DFT results

compound & symmetry & case & functional & remark & result & measured \\
\hline
CoNi2SO6 & R3 & - & DFT-PBE & - & magnetic moment per atom 0.30 μB per atom & - \\
indium gallium zinc oxide (InGaZnO$_{4}$) & R3m & - & PET-OMAD-S (machine-learned potential) & - & cell volume per atom 11.7 Å³ per atom & - \\
intermetallic Mg$_{2}$TlCd & F$\bar{4}$3m & - & DFT-PBEsol & - & density of states N(E) averaged over approximately E$_{F}$ ± 0.2 eV 0.472 states/eV per atom & - \\
Cd$_{5}$ZnO$_{6}$ (cadmium zinc oxide) & P$\bar{3}$m1 & (0001) in-plane biaxial strain of +4.5% & PBEsol+D3 & - & cell volume per atom 12.8 Å³ per atom & - \\
Ga3Al2BN6 & P3m1 & - & HSE06@PBE & - & computed E$_{g}$ (direct) 3.979 eV & - \\
HfSiO4 & Cmmm & - & GW (G0W0@PBE) & - & computed E$_{g}$ (direct) 3.666 eV & - \\
intermetallic Lu$_{4}$PdCd & F$\bar{4}$3m & - & SevenNet-0 (machine-learned potential) & - & enthalpy of formation -0.48 eV/atom & - \\
Cd$_{3}$ZnSe$_{2}$Te$_{2}$ & Cm & - & DFT-r2SCAN & - & cell parameter a 14.59 Å; unit-cell edge length b 4.394 Å; unit cell dimension c 7.650 Å; mass density 5.613 g/cm3; average nearest-neighbour interatomic distance 2.615 Å; conventional-cell β 100.3 deg & - \\
In6AlPAs6 & Cm & -1% biaxial strain in the (010) plane & DFT-r2SCAN & - & computed E$_{gap}$ 0.55 eV & - \\
YGaAl2O6 & R32 & - & DFT-PBEsol & - & enthalpy of formation -2.88 eV/atom & - \\
V & Im-3m & - & DFT-r2SCAN & - & density of states N(E) averaged over approximately E$_{F}$ ± 0.2 eV 1.666 states/eV per atom; average band velocity magnitude at E$_{F}$ 4.132 10⁵ m/s; polarization-averaged intraband plasma energy 8.211 eV; bulk resistivity × MFP, directional mean 3.511 10⁻¹⁶ Ω m² & plasma energy 4.92 eV (from infrared Drude fit, optical) \\
V$_{4}$CoB$_{2}$Ge & I4/mcm & - & DFT-PBE & - & enthalpy of formation -0.50 eV/atom & - \\
NbMoS$_{4}$ (niobium molybdenum sulfide) & - & 2D slab, uniaxial strain ε$_{yy}$ = +0.75%, y in-plane and ⊥ shortest lattice vector & DFT-PBEsol & - & E$_{vac}$ − E$_{F}$ 6.04 eV & - \\
intermetallic TiWNi$_{3}$Al$_{3}$ & R3m & - & DFT-PBEsol & - & cell parameter a 4.144 Å; unit cell dimension c 21.17 Å; mass density 7.732 g/cm3; average nearest-neighbour interatomic distance 2.468 Å & - \\
Cs$_{2}$LiVO$_{4}$ (cesium lithium vanadium oxide) & Cmc2$_{1}$ & (001) in-plane biaxial strain of -2% & PBE+U & doubtful & directionally averaged hole effective mass (harmonic mean) 3.711 mₑ & - \\
In$_{3}$GaSe$_{3}$S & P3m1 & biaxially strained by +1% in the (0001) plane, cell otherwise fixed & PBE+D3(BJ) & doubtful: the gap is so narrow that the bands may be inverted & electron band mass 0.07 mₑ & - \\